Compound	Space group	System	Theory	Remark	Result
MnPd4	I4/m	(110) slab, film 12.9 angstroms in thickness	N12	not the ground state	DOS near EF (about ±0.2 eV) 1.169 states/eV per atom; spin polarisation near the Fermi level 13.73 %; largest local magnetic moment (spin contribution) 3.900 Bohr magnetons
SrY2Ni4Ga2	C2/m	-	DFT-PBEsol	-	DOS near EF (about ±0.2 eV) 0.608 states/eV per atom; Hill-averaged shear modulus GH 35.08 GPa; VRH Young's modulus 93.30 GPa; ν_VRH 0.330; longitudinal acoustic velocity (polycrystalline average) 4.602 km/s; transverse wave speed cT in a polycrystalline solid 2.318 km/s
YCo3Ir2	P6/mmm	-	DFT (LDA)	doubtful: it includes the strain energy of another functional's geometry	formation energy per atom -0.1 eV per atom
La4CSe3	P2/c	v_{La}^× (next to 2 C and 4 Se), relative to the pure elements, supercell of 32 atoms	vdW-DF3-opt2	doubtful: it includes the strain energy of another functional's geometry	formation energy E_f 3.2 eV
Pt3Cu5	R-3m	Pt_{Cu}^× (site 1 of 3), Cu-rich environment, 32 atoms per supercell	DFT-PBEsol	-	formation energy E_f 0.3 eV
RuAl2	I4/mmm	vanadium on the Al site, 1/18 substitution	WC	doubtful: the moment doesn't fit the electron count, so bands are partly filled on this k-mesh	M_tot per cell 2.296 Bohr magnetons; largest local magnetic moment (spin contribution) 1.332 Bohr magnetons
CaY3	P6_3/mmc	(10-11) slab, film 8.5 angstroms in thickness	MGGAC	-	calculated energy gap 0.0 eV
AgCu8	R-3	-	DFT-HSE06	-	calculated energy gap 0.0 eV
GeBiGaTe4	C2/m	2D slab, 2 monolayers	DFT-HSE06	-	calculated energy gap 0.6 eV
TaW2Mo3	P4/mmm	Sn_{Ta}, 1/4 substitution	DFT-HSE06	-	DOS near EF (about ±0.4 eV) 0.425 states/eV per atom
tetragonal H4NBr	-	-	PET-MAD-S 1.6+D3(BJ) (machine-learned potential)	-	Hill-averaged shear modulus GH 14.24 GPa; VRH Young's modulus 33.74 GPa; c11 36.39 GPa; c12 9.95 GPa; c13 8.18 GPa; c33 35.32 GPa
Y2Au3Zn4Al	C222	-	DFT-r2SCAN	-	lattice constant a 5.644 Å; cell length b 5.668 Å; lattice parameter c 11.78 Å
disilicon dinitride oxide	Cmc2_1	Sb_{O}, x_Sb = 25%	TM	-	calculated largest spacing between adjacent energy levels near the Fermi level 2.393 eV; calculated HOMO-LUMO energy gap ΔEHL 0.240 eV
Zr3TaC2N2	R-3m	neutral Ta vacancy, 32-atom cell	DFT-HSE06	-	DOS near EF (about ±0.4 eV) 0.206 states/eV per atom
MgLa2TiO6	P21/c	C substituting for O (site 3 of 3), 1 in 24	DFT-PBEsol	-	M_tot per cell 2 Bohr magnetons; largest local magnetic moment (spin contribution) 1.001 Bohr magnetons
PdNi2Si2	P4/mbm	-	DFT-PBEsol	-	cell volume per atom 12 Å³/atom
Cs2Sn2O3	R-3m	v_{Cs}^× (site 1 of 2), relative to the pure elements, supercell of 28 atoms	rMS-RPBEl	doubtful: it includes the strain energy of another functional's geometry	formation energy E_f 2.3 eV
Ti2Pd3Ag	P4mm	-	rSCAN	-	DOS near EF (about ±0.4 eV) 0.504 states/eV per atom
barium trisulfide	Aea2	(100) slab, film 3.4 angstroms in thickness	HSE06+BSE	-	binding energy of the lowest Q = 0 exciton 1.584 eV; energy of the first bright exciton 1.614 eV
SbAsS3	Pnma	Hg_{Sb}, 1/8 substitution	r2SCAN+D3(BJ)	doubtful: the cells may differ in a second way, such as a distortion that only some of them made, so their differences needn't come from the stated change	substitution energy E_sub 1.1 eV
Ti6In2N	Fm-3m	-	r2SCAN+SOC	doubtful: it includes the strain energy of another functional's geometry	formation energy per atom -0.6 eV per atom
LiZrCuAu3	R3m	-	DFT-PBEsol	-	formation energy per atom -0.3 eV per atom
BeCdSe2	I-42d	B_{Be}, 1/8 substitution	MACE-MPA-0 (machine-learned potential)	-	substitution energy E_sub 2.7 eV
AuInBi	P3m1	-	DFT-PBEsol	-	DOS near EF (about ±0.4 eV) 0.392 states/eV per atom